Calculations on C_O near the a-HfO2/a-InGa3Zn2O8 interface (1.9 Å deep in a-InGa3Zn2O8, measured from interface 1) with TASK (remark: one site in one model; shallow levels aren't counted; includes a wider rearrangement of the stack) yield an equilibrium charge state for EF = E_VBM of a-InGa3Zn2O8 of 6 e and a stable charge q with the Fermi energy at the amorphous InGa3Zn2O8 conduction-band edge of -2 e.
Calculations on Zn_Al near the a-Al2O3/a-InGa3Zn2O8 interface (z = 0.2 Å into a-Al2O3 (z = 0 at interface 2), bonding neighbors: 4 O) with HISS (remark: one site in one model; shallow levels aren't counted) yield an equilibrium charge state for EF = E_VBM of a-InGa3Zn2O8 of 1 e and a stable charge q with the Fermi energy at the amorphous InGa3Zn2O8 conduction-band edge of -1 e.